tetragonal Cu3Hg4Ga in P4/mmm, #123, (1 0 3) surface plane by r2SCAN (remark: perhaps lowered by a distortion) → E_surf 0.42 J/m2
triclinic SrCaPrSbO6 in P-1, #2, (1 1 2) surface plane by r2SCAN → E_surf 1.20 J/m2
monoclinic Mo3NiPt2 in P21/m, #11, (0 1 0) surface plane, nonmagnetic calculation by r2SCAN → E_surf 2.52 J/m2
monoclinic (CO2)(TeF6)2 in C2/m, #12, (0 0 1) surface plane by r2SCAN+rVV10 → E_surf 0.11 J/m2
tetragonal NbMo2Au2 in I4/mmm, #139, (1 1 0) surface plane by r2SCAN+rVV10 → E_surf 2.05 J/m2
triclinic In14AlSb3As12 in P1, #1, (-1 3 4) surface plane by r2SCAN → E_surf 0.55 J/m2
tetragonal Pb19SnO20 in P4, #75, (0 0 1) surface plane by r2SCAN → E_surf 0.07 J/m2
NdAgCl4 in P3, (11-20) surface by r2SCAN+rVV10 → E_surf 0.50 J/m2
TiNbGaGe3 in C2, (010) surface by r2SCAN → E_surf 1.51 J/m2
K4B9C14N5 in R3, (0001) surface by r2SCAN → E_surf 0.34 J/m2
tetragonal KLi2SbTe4 in I-42m, #121, (1 0 1) surface plane by r2SCAN+rVV10 → E_surf 0.31 J/m2
monoclinic P4O6 in P21/m, #11, (1 0 -1) surface plane by r2SCAN+rVV10 → E_surf 0.10 J/m2